Simulation summary

gas-phase protolysis NbH3Cp2 + CH3OH → NbH3(CH3O)Cp + CpH by ωB97X-D3(BJ) → internuclear separation of the reacting Nb–C bond in the first reactant 2.37 Å, Nb–C Mayer bond order in the first reactant (reacting bond) 2.02, Hirshfeld atomic charge on niobium in reactant 1 0.41 e, reacting H-O bond distance in reactant 2 0.96 Å, MBO of the reacting H–O bond in reactant 2 0.98